DFT results

| compound | space group | method | DOS(E_F) [per eV per atom] |
|---|---|---|---|
| Rb3AgPb2F9 | P-3m1 | DFT (r2SCAN) | 0.16 |
| Sc5Sb4Te | I4/m | r2SCAN+rVV10 | 0.26 |
| Fe2Pd4Cu3 | C2/m | DFT (r2SCAN) | 0.43 |
| Nb6O | C2/m | DFT (r2SCAN) | 0.62 |